Rh$_3$Cu(11$\bar{2}$0) surface (P$\bar{6}$m2, No. 187), 6.7 Å thick film; HSE12; WF: 4.66 eV